Simulation summary

Formula & Space group & System & Method & Result \\
\hline
rhombohedral As₂TeSe₂ & R-3m & - & rev-vdW-DF2 & density ρ 5.84 g/cm^3; formation energy with respect to competing phases 99 meV/atom; density of states at the Fermi level 0.06 per eV per atom \\
rhombohedral Er₂Mn₃Al & R-3m & - & r2SCAN meta-GGA & density ρ 7.45 g/cm^3; formation energy with respect to competing phases 5 meV/atom; density of states at the Fermi level 0.80 per eV per atom \\
CaCuNiTe3 & Ama2 & - & r2SCAN meta-GGA & density ρ 5.69 g/cm^3; formation energy with respect to competing phases 208 meV/atom; E_coh 3.45 eV/atom; density of states at the Fermi level 0.36 per eV per atom \\
Al2AsSe5 & P21/c & no spin & r²SCAN+rVV10 & density ρ 4.10 g/cm^3; E_coh 3.62 eV/atom \\
cubic W₄H₃ & I-43d & - & r2SCAN meta-GGA & density ρ 17.27 g/cm^3; formation energy with respect to competing phases 389 meV/atom; E_coh 5.17 eV/atom; density of states at the Fermi level 0.58 per eV per atom \\
Mg5Zn2NiTe8 & Imm2 & - & r2SCAN meta-GGA & density ρ 4.39 g/cm^3; formation energy with respect to competing phases 67 meV/atom; E_coh 2.91 eV/atom \\
cubic Rb₂ThIrO₆ & Fm-3m & - & r2SCAN meta-GGA & density ρ 7.52 g/cm^3; formation energy with respect to competing phases 29 meV/atom; E_coh 5.27 eV/atom \\
cubic LiFe₄GaO₈ & F-43m & - & r²SCAN+U & density ρ 4.83 g/cm^3; formation energy with respect to competing phases 62 meV/atom \\
cubic CaCu₃Al₂Os₂O₁₂ & Pn-3 & - & r²SCAN+U & density ρ 7.30 g/cm^3 \\
monoclinic CuCdAlS₃ & Cm & - & r2SCAN meta-GGA & density ρ 4.05 g/cm^3; formation energy with respect to competing phases 28 meV/atom; E_coh 3.79 eV/atom \\
monoclinic OsNbO₄ & P2₁/c & - & r2SCAN meta-GGA & density ρ 8.78 g/cm^3; formation energy with respect to competing phases 117 meV/atom; E_coh 6.28 eV/atom \\
SnS3 & P1 & - & r²SCAN+rVV10 & density ρ 3.64 g/cm^3; E_coh 3.55 eV/atom \\
monoclinic In₃O₄ & P2₁/c & - & r2SCAN meta-GGA & density ρ 6.56 g/cm^3; formation energy with respect to competing phases 79 meV/atom; E_coh 4.34 eV/atom \\
triclinic Ag₄WTe₄ & P-1 & - & r²SCAN+rVV10 & density ρ 8.57 g/cm^3; formation energy with respect to competing phases 28 meV/atom; E_coh 3.52 eV/atom; density of states at the Fermi level 0.19 per eV per atom \\
orthorhombic Sc₂MoO₅ & Pnnm & - & r2SCAN meta-GGA & density ρ 4.34 g/cm^3; formation energy with respect to competing phases 76 meV/atom; E_coh 6.61 eV/atom \\
infinite-layer SrFeO₂ & - & - & r²SCAN+U & density ρ 5.25 g/cm^3; formation energy with respect to competing phases 26 meV/atom \\